{"formula": "tetragonal Pd9CuSn2", "sg": "P4/mmm", "case": "-1% [110] uniaxial strain", "xc": "PBEsol", "computed VBM–CBM gap [eV]": 0.00}
{"formula": "tetragonal LiInGeSe4", "sg": "I-4", "xc": "LDA", "computed VBM–CBM gap [eV]": 1.43}
{"formula": "tetragonal PuSe2 (plutonium diselenide)", "sg": "P4/nmm", "case": "(001) plane strained biaxially by +0.5%", "xc": "LDA", "computed VBM–CBM gap [eV]": 0.00}
{"formula": "triclinic Ag5Si2", "sg": "P-1", "xc": "SG4", "computed VBM–CBM gap [eV]": 0.00}
{"formula": "trigonal BaRhPO6", "sg": "P-31c", "xc": "HSE06", "computed VBM–CBM gap [eV]": 0.00}
{"formula": "monoclinic Ca3RuO6", "sg": "C2/m", "xc": "PBEsol", "computed VBM–CBM gap [eV]": 0.00}
{"formula": "rhombohedral SrSc2FeO6", "sg": "R-3", "xc": "HSEsol", "computed VBM–CBM gap [eV]": 2.89}
{"formula": "rhombohedral Ag2Zn3Al3", "sg": "R32", "xc": "HSE06", "computed VBM–CBM gap [eV]": 0.00}
{"formula": "monoclinic GeSn2S4Se2", "sg": "C2/m", "xc": "MS0", "computed VBM–CBM gap [eV]": 1.06}
{"formula": "tetragonal Mg3AuAg2", "sg": "P4/mmm", "xc": "M06-SX", "computed VBM–CBM gap [eV]": 0.00}
{"formula": "orthorhombic Mn2Co3Si", "sg": "Cmmm", "case": "(001) plane strained biaxially by +3%", "xc": "PBEsol+DMFT", "computed VBM–CBM gap [eV]": 0.00}
{"formula": "tetragonal Nb8Re", "sg": "I4/mmm", "case": "at 4 GPa", "xc": "LDA", "computed VBM–CBM gap [eV]": 0.00}